When tetragonal Y₂GeMoO₈ (I4̄) is calculated with r²SCAN, the nearest neighbours (Ge–O) is 1.78 Å, the nearest neighbours (Mo–O) is 1.78 Å and the nearest neighbours (Y–O) is 2.32 Å.

We ran r²SCAN+rVV10 on rhombohedral CdAl₄Sb₄S (R3m) and found that its nearest neighbours (Al–S) is 2.27 Å, its nearest neighbours (Al–Sb) is 2.65 Å and its nearest neighbours (Cd–S) is 2.65 Å.

When orthorhombic Ag₂HgSnTe₂S₂ (Fmm2) is calculated with r²SCAN+rVV10, the nearest neighbours (Sn–S) is 2.46 Å, the nearest neighbours (Ag–S) is 2.51 Å, the nearest neighbours (Hg–S) is 2.67 Å and the nearest neighbours (Sn–Te) is 2.75 Å.

We ran r²SCAN+rVV10 on Cs2LiNbS4 (P-1) and found that its nearest neighbours (Nb–S) is 2.26 Å, its nearest neighbours (Li–S) is 2.42 Å and its nearest neighbours (Cs–S) is 3.46 Å.

We ran r²SCAN+U on trigonal SrCo₂F₆ (P3̄1m) and found that its nearest neighbours (Co–F) is 2.05 Å and its nearest neighbours (Sr–F) is 2.43 Å.

When Na3BiO3 (I-43m) is calculated with r²SCAN, the nearest neighbours (Bi–O) is 2.06 Å and the nearest neighbours (Na–O) is 2.32 Å.

When cubic AlCr₅Se₈ (F4̄3m) is calculated with r²SCAN, the nearest neighbours (Al–Se) is 2.43 Å and the nearest neighbours (Cr–Se) is 2.48 Å.

We ran r²SCAN+U on orthorhombic SnV₂WO₈ (Cmmm) and found that its nearest neighbours (W–O) is 1.90 Å, its nearest neighbours (Sn–O) is 1.99 Å and its nearest neighbours (V–O) is 2.00 Å.

We ran r²SCAN on monoclinic calcium tellurite (P2₁) and found that its nearest neighbours (Te–O) is 1.85 Å and its nearest neighbours (Ca–O) is 2.22 Å.

When antiperovskite lithium oxybromide (Pm3̄m) is calculated with r²SCAN, the nearest neighbours (Li–O) is 1.98 Å and the nearest neighbours (Li–Br) is 2.80 Å.

When monoclinic RuPS (P2₁/c) is calculated with r²SCAN, the nearest neighbours (P–S) is 2.23 Å and the nearest neighbours (Ru–S) is 2.32 Å.

We ran r²SCAN+rVV10 on monoclinic Cs₃Sr₂PaS₆ (C2/m) and found that its nearest neighbours (Pa–S) is 2.67 Å, its nearest neighbours (Sr–S) is 2.99 Å and its nearest neighbours (Cs–S) is 3.43 Å.